compound & space group & case & functional & remark & result \\
\hline
hydroxylated m-HfO$_2$($\bar{1}$11) with 2.3 terminal OH, 2.3 bridging OH and 2.3 H$_2$O per nm² & - & Si atom (in Cl3Si; bonded to 3 Cl, and to 2 O of the surface) of reacted SiCl4 (split into Cl3Si (on Hf and O) and Cl (with no bond to the surface)), coverage 0.76 per nm² & PBEsol ΔSCF on r²SCAN+rVV10 geometries & its lab check passed, but had no case like this; other products may be lower & Si 2p3/2 binding energy (referenced to the vacuum level of the adsorbate-free surface, calibrated to one measured line) 107.21 eV \\
β-Si$_3$N$_4$(0001) (NH$_2$: 6.0 nm⁻², NH: 6.0 nm⁻²) & - & etch step (*N)2(*NH)Hf(NH2) + HF(g) → (*N)2(*NH)HfF + NH3(g) (HF replacing NH2; Hf in place of the reacting Si atom; the site also has a dative bond to *NH), 1.50 nm² cell & r²SCAN+rVV10 & the saddle covers only a later part of the step; the saddle may be that of another motion; so low a frequency is only rough & lower bound for the imaginary wavenumber at the transition state 191 cm-1 \\
freestanding 1L h-BN & - & one impact of a neutral 25 eV H atom, incident along the normal, aimed at a point 0.1 Å from the highest B atom, on a line that passes 0.10 Å from B at the top and 1.38 Å from N at the top, slab at 0 K & r²SCAN molecular dynamics & one trajectory, not a mean & largest depth attained by H along the inward normal from the uppermost host atom (negative above it) -0.51 angstrom; distance of closest approach between the projectile and any B atom 0.54 angstrom; distance of closest approach between the projectile and any N atom 1.45 angstrom; highest single-atom boron recoil energy in the target 5.87 eV; highest single-atom nitrogen recoil energy in the target 0.81 eV \\
gas-phase abstraction from the niobium complex Nb(N(CH$_3$)$_2$)5 by CH$_3$, yielding Nb(CH$_3$NCH$_2$)(N(CH$_3$)$_2$)4 and CH$_4$ & - & - & transition-state theory with Eckart tunneling on PW6B95-D3(BJ)//ωB97X-D3(BJ) & not checked against measurements & log₁₀ of the rate coefficient in cm³ molecule⁻¹ s⁻¹ at 100 °C in the high-pressure limit -15.3; log₁₀ of the rate coefficient in cm³ molecule⁻¹ s⁻¹ at 200 °C in the high-pressure limit -14.9; log₁₀ of the rate coefficient in cm³ molecule⁻¹ s⁻¹ at 300 °C in the high-pressure limit -14.5; log₁₀ of the rate coefficient in cm³ molecule⁻¹ s⁻¹ at 400 °C in the high-pressure limit -14.3 \\
solid Rh(C6H8)(C5H4Me) (C6H8 has SMILES C1=CCCC=C1) & - & molecular crystal, space group P21/c, 4 formula units per primitive cell, hypothetical packing copied from the Ir analogue & r²SCAN+rVV10//rev-vdW-DF2 & the same calculation in rev-vdW-DF2 missed its lab check on differences between like compounds; melting and decomposition are ignored & log10 vapour pressure (Pa) at 25 °C -1.0; log10 vapour pressure (Pa) at 75 °C 1.5; log10 vapour pressure (Pa) at 125 °C 3.4; temperature at which the vapour pressure of the solid reaches 1 Torr 363 K \\
amorphous indium gallium zinc oxide with an atomic ratio of In:Ga:Zn = 5:1:6 & - & Zn atom (bonded to 4 O; 2.97 Å from the defect) at an O vacancy (charge +2; the missing O was bonded to 1 In and 2 Zn; nearest metals In at 2.2 Å, Zn at 2.7 Å, Zn at 2.8 Å, Zn at 2.8 Å and Zn at 3.0 Å) & DFT (r2SCAN) & such values missed their lab check; a learned potential made the glass; includes a lasting rearrangement of the glass & nuclear quadrupole coupling constant C_Q of ⁶⁷Zn 21.0 MHz; electric field gradient asymmetry parameter 0.41 \\
α-cristobalite SiO$_2$ (101) with silanol number α$_{OH}$ = 4.9 nm⁻² (single silanols) & - & Zr atom (in C12H29O4Zr; bonded to 4 O, and to 2 O of the surface) of reacted Zr(OiPr)4 (turned into C12H29O4Zr (with H from the slab, on O)), coverage 0.61 per nm² & r²SCAN+rVV10 & other products may be lower & shortest Zr–O bond 1.94 angstrom; maximum bond distance r$_{max}$(Zr–O) 2.34 angstrom; minimum Zr–O bond distance to the substrate 2.11 angstrom; longest Zr–O(surf) bond length 2.54 angstrom; height above the topmost non-hydrogen atom of the adsorbate-free surface 1.5 angstrom \\
(111) face of bare aluminum & - & ordered monolayer of the alkyne C12H5F17 (R-C≡CH → RCC* + ½ H2, R = 1H,1H,2H,2H-perfluorodecyl), 2.42 molecules per nm², 1 per cell & optB88-vdW on rev-vdW-DF2 geometries & not checked against measurements; noisy by about 0.05 eV & bare-substrate work function 4.21 eV \\
NiAl & No. 221 & atomic Cl adsorbate on the (110)-oriented surface, unreconstructed, with the step along [1-11], on the vicinal (5 4 -1) surface with terraces 10.5 Å wide, one Cl per 9.9 Å of step & RPBE on rescaled PBEsol geometries & the same calculation in r2SCAN+rVV10 missed its lab check & step binding energy (most stable step site vs. most stable terrace site, positive if the step is favored) 0.73 eV; ΔE$_{step}$ per unit step length (Cl, terrace → step) -72 meV/Å; log10 enrichment factor of the preferred step site over the preferred terrace site from dilute-limit Boltzmann statistics at 25 °C 12.4; log10 enrichment factor of the preferred step site over the preferred terrace site from dilute-limit Boltzmann statistics at 200 °C 7.8; log10 enrichment factor of the preferred step site over the preferred terrace site from dilute-limit Boltzmann statistics at 400 °C 5.5 \\
In_i in amorphous Ta$_3$N$_5$ & - & mean over cells' lowest sites & r²SCAN+rVV10 on r²SCAN geometries & not checked against measurements; a learned potential made the glass; charge or spin leaves the guest in some cells; a charge between them is left out, as it didn't stay on the guest & trap level E$_t$ − E$_v$ (+3/+1) 1.32 eV \\
gaseous dichlorodioxochromium (CrO2Cl2) & - & Cl atom (bonded to Cr; one of 2 alike), isolated molecule & all-electron r²SCAN ΔSCF on r²SCAN+rVV10 geometries & - & Cl 2p3/2 XPS chemical shift referenced to the Cl atom bonded to H in the free HCl molecule -0.89 eV \\
initially bare Rh(100), after adsorbing 7.0 Br per nm² & - & reaction Br(g) → Br(surface), 1.15 nm² cell & RPBE//r²SCAN+rVV10 & r2SCAN+rVV10 missed its lab check; its electronic state is in doubt; r2SCAN+rVV10's magnetism here may be an artefact & ΔE$_r$ averaged over coverage from 0 to this value -2.57 eV \\
bare hexagonal La$_2$O$_3$(0001) & - & ordered monolayer of the sulfonic acid C10H5F17O3S (R-SO3H → RSO3* + H*, R = 1H,1H,2H,2H-perfluorodecyl, H* on a surface anion), 2.99 molecules per nm², 2 per cell & rev-vdW-DF2 & includes a rearrangement of the surface & number of gauche defects in the tails 1 per cell; ⟨N$_{bonds}$⟩ (molecule–surface) 3 per molecule; mean bond length between adsorbate O and surface La 2.70 angstrom \\
MoO$_2$Br$_2$(ads) → MoOBr$_2$(ads) + O(ads) on tetragonal MoSi$_2$(112) (Si termination, Si precoverage 16.9 nm⁻²) & - & 1.24 nm² cell & rev-vdW-DF2 & this method missed its lab check on clean surfaces' barriers; the surface itself rearranges; the layer rearranges into a lower form than its reference; the layer has a lower arrangement that the search missed; the barrier may be too high, as the path starts above the reactants' lowest state; counts from the reactant's rearranged layer; the top may be too high, as its layer is in a higher form than the reactant's & energy barrier for the surface reaction from the adsorbed initial state 0.47 eV \\
monatomic hydrogen adsorbed on the (110) facet of IrAl terminated by both Al and Ir after uptake of 8.8 chlorine adatoms per square nanometer & - & 1.02 nm² cell & RPBE//rev-vdW-DF2 & the same calculation in rev-vdW-DF2 missed its lab check on clean surfaces; the surface itself rearranges & formation energy relative to H$_2$(g) -0.05 eV; change in adsorbate binding energy from the clean surface (positive = weakened, negative = strengthened) 0.46 eV \\
TiN(111) slab capped by a complete layer of NH in place of the next N plane & - & Ti atom (in F3Ti; bonded to 3 F, and to N of the surface) of the adsorbed product of the step N-H* + TiF4 → N-TiF3* + HF, coverage 1.08 per nm² & RPBE ΔSCF on r²SCAN+rVV10 geometries & its lab check passed, but had no case like this; an idealized termination; its calibration, in a metal, may not carry over; the product may have lower forms; less sure for a transition metal in a compound & Ti 2p3/2 core-level binding energy relative to E$_F$ (calibrated against one experimental peak) 456.25 eV \\
amorphous HfO$_2$ on single-layer WS$_2$ & - & O atom (bonded to 1 H at 0.96 Å and 2 Hf at 2.09 to 2.26 Å; bonded to the added H; 1.3 Å into the amorphous HfO2 from the interface) at interstitial H (charge +1; 0.5 Å into the amorphous HfO2 from the interface) in a stack & PBEsol ΔSCF on HSE06+D3(BJ) geometries & atoms' shifts narrowly missed their lab check; one small model of the interface & O 1s core-level shift relative to the same atom in the defect-free structure 2.17 eV; initial-state contribution to the O 1s core-level shift relative to the same atom without the defect 1.41 eV; final-state (screening) contribution to the O 1s binding energy shift relative to the same atom in the defect-free structure 0.76 eV \\
Cu & No. 225 & Zn_Cu + H_i defect complex, 108-site supercell, 3.99 Å apart, sharing 1 host neighbour, H beside 6 Cu & PBEsol on rescaled r²SCAN geometries & not checked against measurements & E$_{bind}$ (> 0 attractive, < 0 repulsive) -0.001 eV \\
amorphous indium-gallium oxide (2:1 In:Ga) & - & In atom (bonded to 5 O; 3.79 Å from the defect) at interstitial H (charge -1; as H on metal; nearest metals Ga at 1.6 Å, In at 2.1 Å, Ga at 3.0 Å, Ga at 3.1 Å and Ga at 3.4 Å) & DFT (r2SCAN) & such values missed their lab check, which had only other elements; a learned potential made the glass; usually not the lowest form at this charge; the sign means little, as η is near 1 & C_Q(¹¹⁵In) -328 MHz; electric field gradient asymmetry parameter 0.91 \\
strontium and niobium co-doped HfO$_2$, monoclinic P21/c polymorph, 3.12% and 6.25% of cation sites respectively & - & stress-free, one quasi-random Hf29Nb2SrO64 cell & DFT-PBEsol & - & direction-averaged clamped-strain static permittivity 19.5; smallest principal value of ε$_r$^S (static) 15.6; intermediate principal value of the clamped static dielectric tensor 20.3; largest principal static relative permittivity ε^S 22.5 \\
amorphous In-Ga-Zn oxide (In:Ga:Zn = 2:1:1) & - & O atom (bonded to 2 In and 1 Zn; 2.98 Å from the defect) at an O vacancy holding one H (charge -1; as H on metal; the missing O was bonded to 3 In and 1 Zn; nearest metals Zn at 1.7 Å, In at 1.9 Å, In at 2.0 Å, In at 2.4 Å and Ga at 3.7 Å) & LAK on r²SCAN geometries & such values missed their lab check; a learned potential made the glass; it may ionize in a larger cell; metals trap two of the electrons, and in HSE06 such forms are almost never as stable as charge +1 & C_Q (e²qQ/h) of ¹⁷O 2.85 MHz \\
adsorbate-free MgO(100) & - & ordered monolayer of the sulfonic acid C6H6O3S (R-SO3H → RSO3* + H*, R = phenyl, H* on a surface anion), 3.79 molecules per nm², 2 per cell & BEEF-vdW on rev-vdW-DF2 geometries & this kind of calculation missed its lab check; such changes were mostly too negative & change in work function after coating, taken as the vacuum-level step with band bending neglected -0.17 eV \\
diamond-cubic Ge & Fd-3m & Ga on Ge's site next to S on Ge's site, net spin 1 μB at charge 0 and 0 μB at charge -1 & hybrid DFT (HSE06) & it has rearranged away from the named sites; such energies were too low in their lab check & Franck-Condon photoionization energy for electron release from charge -1 0.76 eV \\
β-Ga$_2$O$_3$ (010) surface without adsorbates & - & C atom (in C4F5; bonded to F and 2 C, and to O of the surface) of reacted hexafluorobutadiene (split into F (on Ga) and C4F5 (on Ga and O)), coverage 0.73 per nm² & r²SCAN ΔSCF on r²SCAN+rVV10 geometries & its lab check passed, but had no case like this; the surface is metastable, as it has a lower form; other products may be lower & C 1s binding energy (referenced to the vacuum level of the adsorbate-free surface, calibrated to one measured line) 294.27 eV \\
interstitial H in amorphous In-Mg oxide (In:Mg = 5:1) & - & mean over sites & HSE06 (relaxed in HSE06) & a learned potential made the glass; not checked against measurements; the RPA puts such levels lower in energy & (+1/-1) CTL below the CBM (hydridic H only at charge -1) -1.26 eV \\
ordered AlSb$_{0.125}$As$_{0.875}$ & No. 216 & La incorporated on the Al sublattice (LaAl), an ordered alloy, on the 16e site with 4 As neighbours at a mean 2.48 Å, with the pure elements as reservoirs & rev-vdW-DF2 with HSE06 band edges & a lower state may be missing; not converged with the cell's size; not checked against measurements & ΔH$_f$ (E$_F$ = E$_{VBM}$ + E$_g$/2) 0.15 eV; lowest-formation-energy charge state at midgap 0.00 e \\
intermediate of the gas-phase protolysis Pt(CH3)2(cod) + PH3 → Pt(CH3)(PH2)(cod) + CH4 & - & singlet, whose only reacting bonds are the old Pt-C and the new Pt-P; cod: 1,5-cyclooctadiene & ωB97X-D3(BJ) & - & S$_{rel}$ (298 K, 1 bar, separated reactants as zero) -168.2 J/(mol K); length of the extra platinum-hydrogen bond connecting the two reaction partners 1.55 angstrom; MBO(Pt–H) for the additional bond between reactants 1 and 2 0.84; length of the extra carbon-phosphorus bond connecting the two reaction partners 4.48 angstrom; MBO(C–P) for the additional bond between reactants 1 and 2 0.13; sum of Hirshfeld charges on the atoms of the first reactant 0.24 e \\
ordered ZnSe$_{0.25}$S$_{0.75}$ & No. 215 & As incorporated on the S sublattice (AsS), an ordered alloy, in the growth that favours it most, with chemical potentials relative to the elements of -0.22 eV for As and -1.75 eV for S & r²SCAN with HSE06 band edges & not checked against measurements & defect formation energy of the +3 charge state for E$_F$ at the valence band edge 1.22 eV; defect formation energy of the +2 charge state for E$_F$ at the valence band edge 0.77 eV; defect formation energy of the +1 charge state for E$_F$ at the valence band edge 0.65 eV; defect formation energy of the -1 charge state for E$_F$ at the valence band edge 2.20 eV; ΔH$_f$ (E$_F$ = E$_{VBM}$ + E$_g$/2) 0.69 eV \\
wurtzite GaN & P63mc & Ru on Ga's site, charge 0, spin 1/2, about Cs symmetry, nucleus: Ru with 4 N at 2.00 to 2.04 Å, part of the defect and with the most spin & PBEsol on HSE06 geometries & - & spin density integrated over the atom's Voronoi cell 0.603 electrons \\
wurtzite ZnO & No. 186 & Sn–Ag defect pair (SnZn–AgZn), charge +2, spin 1/2, about C1 symmetry, nucleus: O with 3 Zn at 1.98 Å and 1 Ag at 2.15 Å, 2.15 Å from the atom with the most spin & r²SCAN on HSE06 geometries & in a test radical the isotropic part was over 25% off the all-electron value & ¹⁷O isotropic hyperfine coupling constant -49.3 MHz; A$_{dip}$(¹⁷O) (A∥ = A$_{iso}$ + 2A_dip) -33.7 MHz \\
gas-phase abstraction Cu(P(CH3)3)(acac) + NH2 → Cu(CH3C(O)CHC(CH2)O)(P(CH3)3) + NH3 & - & acac: acetylacetonate & ωB97X-D3(BJ) & - & activation entropy at 298 K and 1 bar relative to the separated reactants on the doublet surface -138.6 J/(mol K); ZPVE term in the enthalpy barrier for the doublet channel with respect to infinitely separated reactants -1.7 kJ/mol \\
reaction Al(CH$_3$)$_3$Cl* + Cu* → Al(CH$_3$)$_2$Cl* + Cu(CH$_3$)* on Al/Cu-terminated η2-CuAl(001) (axes b < c < a) & - & - & rev-vdW-DF2 & this method missed its lab check & reaction barrier referenced to the separately adsorbed reactants 0.63 eV \\